| Compound | Space group | System | Functional | Remark | Average Fermi velocity [×10⁵ m/s] |
|---|---|---|---|---|---|
| Ca2Au2Pb | P4/mbm | r2SCAN structure | LAK | - | 8.92 |
| RbTe2O6 | Fd-3m | r2SCAN structure | r²SCAN | its Fermi surface is small, so slight doping could change this greatly | 6.08 |
| rock-salt zirconium(IV) carbide | - | cell and coordinates from the r²SCAN meta-GGA | PBEsol | - | 6.39 |
| YAuPb | F-43m | r2SCAN structure | r²SCAN + SOC | its Fermi surface is small, so slight doping could change this greatly; it has a gap, or nearly one, in some functional, so may be no metal | 2.82 |
| orthorhombic LuNiSi2 | No. 63 | at the r2SCAN equilibrium geometry, lattice constants ordered a < c < b | r²SCAN + SOC | - | 7.01 |
| fluorite-type PtSn2 | - | cell and coordinates from the r²SCAN meta-GGA | LAK | - | 10.6 |
| B20 rhodium monogermanide | No. 198 | cell and coordinates from the r²SCAN meta-GGA | r²SCAN | - | 3.62 |
| hexagonal Mg2Ga | No. 190 | cell and coordinates from the r²SCAN meta-GGA | r²SCAN + SOC | - | 7.16 |
| tetragonal SrZn2Ge2 | No. 139 | cell and coordinates from the r²SCAN meta-GGA | LAK | - | 8.25 |
| tetragonal Hf2Ni | No. 140 | cell and coordinates from the r²SCAN meta-GGA | r²SCAN + SOC | - | 2.04 |
| B2 LaTl | - | cell and coordinates from the r²SCAN meta-GGA | PBEsol | - | 5.54 |
| trigonal NaCu4S4 | No. 164 | cell and coordinates from the r²SCAN meta-GGA | LAK | - | 4.49 |